First-principles data

Within HSE, pseudowollastonite-type strontium metasilicate is found to have a magnetic moment per atom of 0.0 μ_B/atom.
Within r²SCAN, Cr2B (I4/mcm) is found to have a magnetic moment per atom of 0.0 μ_B/atom.
Al5TaN6 (C2/m, #12) was studied in r²SCAN, where its magnetic moment per atom equals 0.0 μ_B/atom.
Within HSE, YAuS2 (P63/mmc, #194) is found to have a magnetic moment per atom of 0.0 μ_B/atom.
Sc3Ga5TaO14 (P321, #150) was studied in r²SCAN, where its magnetic moment per atom equals 0.0 μ_B/atom.
Within HSE, CsLuCdTe3 (Cmcm, #63) is found to have a magnetic moment per atom of 0.0 μ_B/atom.
Within r²SCAN, NaPd5Si2 (Immm, #71) is found to have a magnetic moment per atom of 0.0 μ_B/atom.
MgCd3S4 (P-43m) was studied in r²SCANh, where its magnetic moment per atom equals 0.0 μ_B/atom.
lithium oxychloride (P63/mmc, #194) was studied in r²SCAN, where its magnetic moment per atom equals 0.0 μ_B/atom.
Within r²SCAN+rVV10, InAl2As3 (Cc, #9) is found to have a magnetic moment per atom of 0.0 μ_B/atom.
Within GGA-PBEsol, VAl (Cmmm, #65) is found to have a magnetic moment per atom of 0.0 μ_B/atom.
Within r²SCAN, La2NCl (R-3m) is found to have a magnetic moment per atom of 0.0 μ_B/atom.
SrIn2P2 (P63/mmc) was studied in r²SCAN+rVV10, where its magnetic moment per atom equals 0.0 μ_B/atom.
Na5BaHg2 (Immm, #71) was studied in r²SCAN, where its magnetic moment per atom equals 0.0 μ_B/atom.
Within r²SCAN, Ti2Cr3Pt3 (Pmmm, #47) is found to have a magnetic moment per atom of 0.3 μ_B/atom.
Sc2Fe3Ir (R-3m, #166) was studied in r²SCAN, where its magnetic moment per atom equals 1.1 μ_B/atom.